Calculated properties

hybrid DFT (HSE06) predicts that a S–Ti defect pair (SC–TiSi) in 4H-silicon carbide (4H polytype, charge +1, spin 1/2, on the quasi-cubic site of C and the quasi-cubic site of Si, about Cs symmetry, nucleus: C with 3 Si at 1.83 to 1.87 Å and 1 Ti at 1.97 Å, 1.97 Å from the atom with the most spin) (remark: not fully relaxed) has an isotropic ¹³C hyperfine coupling constant of -9.04 MHz, a ¹³C anisotropic hyperfine parameter b (A∥ = a + 2b) of 0.77 MHz, a site spin magnetisation (Voronoi-cell integration) of -0.011 electrons, a local s-channel spin population (PAW-sphere projection) of -0.002 electrons and a spin-up minus spin-down p occupation in the atom's PAW sphere of -0.014 electrons.